Simulation summary

crystal & symmetry & functional & result \\
\hline
RbNaPo & No. 129 & r²SCAN & onset of strong absorption (10 per μm) 3.017 eV; reflectance at 589 nm 17.84 %; refractive index at 589 nm 2.448; extinction coefficient at 589 nm 0.173; refractive index at 193 nm 1.161; extinction coefficient at 193 nm 1.554 \\
Cu$_3$AgZn$_2$Si$_2$Se$_8$ & No. 5 & PET-OMAD-S (machine-learned potential) & energy of formation -0.36 eV per atom \\